Q: What does CCSD(T)//ωB97X-D3(BJ) give for the gas-phase dissociative electron attachment e⁻ + EtCp → C7H8⁻ (SMILES CCC1=CC=C[C]1) + H (parent molecule: ethylcyclopentadienyl radical) (remark: not checked against measurements)?
A: The 0 K thermochemical limit for the reaction is 3.15 eV.